## tetragonal SrTiO$_{3}$, Ir$_{Ti}$, charge +1, spin 1, about C1 symmetry, nucleus: Ir with 6 O at 1.88 to 1.98 Å, part of the defect and with the most spin
HSE06 results
remark: transition-metal guests' couplings missed their lab check; some of the distortion may be the host's own; the orbital term is left out, and may be large; the isotropic part lacks core polarization; in a test radical the isotropic part was over 25% off the all-electron value
anisotropic ¹⁹³Ir hyperfine constant b (A∥ = a + 2b): 10.4 MHz